Simulation summary

- a single In adatom at an A step (with a square microfacet) of Hf(0001): transition-state theory on PBEsol (remark: the same calculation in r2SCAN+rVV10 missed its lab check on barriers) adatom jump rate per path on the terrace at 25 °C 1.4e+10 s⁻¹, adatom jump rate per path on the terrace at 100 °C 3.8e+10 s⁻¹
- isolated In adatom at a close-packed step edge of Nb(110): transition-state theory on r2SCAN+rVV10 with PBEsol's prefactor (remark: this method missed its lab check on barriers; the program warned about an electronic state; the slab's magnetism may be an artefact) adatom jump rate per path on the terrace at 25 °C 9.5e+09 s⁻¹, adatom jump rate per path on the terrace at 100 °C 2.5e+10 s⁻¹
- lone Ni adatom on stepped Rh(111) at the B step (triangular microfacet): transition-state theory on PBEsol (remark: the same calculation in r2SCAN+rVV10 missed its lab check on barriers) adatom jump rate per path on the terrace at 25 °C 2.8e+09 s⁻¹, adatom jump rate per path on the terrace at 100 °C 1.1e+10 s⁻¹, adatom jump rate per path on the terrace at 250 °C 5.2e+10 s⁻¹
- a single Mg adatom at a close-packed step of Ta(110): transition-state theory on r2SCAN+rVV10 with PBEsol's prefactor (remark: this method missed its lab check on barriers; the program warned about an electronic state; the slab's magnetism may be an artefact) adatom jump rate per path on the terrace at 25 °C 2.2e+10 s⁻¹, adatom jump rate per path on the terrace at 100 °C 5.2e+10 s⁻¹
- Re/Re(0001), single adatom at a B-type step: transition-state theory on RPBE with r2SCAN+rVV10's prefactor (remark: the same calculation in r2SCAN+rVV10 missed its lab check on barriers) adatom jump rate per path on the terrace at 25 °C 8700 s⁻¹, adatom jump rate per path on the terrace at 100 °C 440000 s⁻¹, adatom jump rate per path on the terrace at 250 °C 3.8e+07 s⁻¹, adatom jump rate per path on the terrace at 400 °C 4.4e+08 s⁻¹
- a single Mo adatom at an A step (with a square microfacet) of Os(0001): transition-state theory on PBEsol with r2SCAN+rVV10's prefactor (remark: the same calculation in r2SCAN+rVV10 missed its lab check on barriers) adatom jump rate per path on the terrace at 25 °C 9.9 s⁻¹, adatom jump rate per path on the terrace at 100 °C 2000 s⁻¹, adatom jump rate per path on the terrace at 250 °C 880000 s⁻¹, adatom jump rate per path on the terrace at 400 °C 2.5e+07 s⁻¹
- lone Nb adatom on stepped Ru(0001) at the B step (triangular microfacet): transition-state theory on PBEsol (remark: the same calculation in r2SCAN+rVV10 missed its lab check on barriers) adatom jump rate per path on the terrace at 25 °C 8800 s⁻¹, adatom jump rate per path on the terrace at 100 °C 460000 s⁻¹, adatom jump rate per path on the terrace at 250 °C 4.1e+07 s⁻¹, adatom jump rate per path on the terrace at 400 °C 5e+08 s⁻¹
- a single Au adatom at a B step (with a triangular microfacet) of Pd(111): transition-state theory on PBEsol (remark: the same calculation in r2SCAN+rVV10 missed its lab check on barriers; the program warned about an electronic state) adatom jump rate per path on the terrace at 25 °C 1.1e+10 s⁻¹, adatom jump rate per path on the terrace at 100 °C 2.9e+10 s⁻¹
- single Sn adatom at an A step (with a square microfacet) of Ag(111): transition-state theory on r2SCAN+rVV10 (remark: this method missed its lab check on barriers; only a scale, as the barrier is under 3 kT) adatom jump rate per path on the terrace at 25 °C 1.3e+11 s⁻¹, adatom jump rate per path on the terrace at 100 °C 2.2e+11 s⁻¹, adatom jump rate per path on the terrace at 250 °C 3.7e+11 s⁻¹, adatom jump rate per path on the terrace at 400 °C 5e+11 s⁻¹
- a single Co adatom at a B step (with a triangular microfacet) of Zr(0001): transition-state theory on r2SCAN+rVV10 with PBEsol's prefactor (remark: this method missed its lab check on barriers; functionals disagree on its spin; the slab's magnetism may be an artefact) adatom jump rate per path on the terrace at 25 °C 2.6e+10 s⁻¹, adatom jump rate per path on the terrace at 100 °C 7.4e+10 s⁻¹
- a single Pd adatom at an A step (with a square microfacet) of Ir(111): transition-state theory on RPBE with r2SCAN+rVV10's prefactor (remark: the same calculation in r2SCAN+rVV10 missed its lab check on barriers; only a scale, as the barrier is under 3 kT) adatom jump rate per path on the terrace at 400 °C 9.8e+10 s⁻¹
- lone Ir adatom on stepped Au(111) at the B step (triangular microfacet): transition-state theory on RPBE with r2SCAN+rVV10's prefactor (remark: the same calculation in r2SCAN+rVV10 missed its lab check on barriers; the adatom is metastable, as it's lower once it enters or rearranges the surface; functionals disagree on its spin) adatom jump rate per path on the terrace at 25 °C 7.2e+08 s⁻¹, adatom jump rate per path on the terrace at 100 °C 3.5e+09 s⁻¹, adatom jump rate per path on the terrace at 250 °C 2.2e+10 s⁻¹, adatom jump rate per path on the terrace at 400 °C 6.1e+10 s⁻¹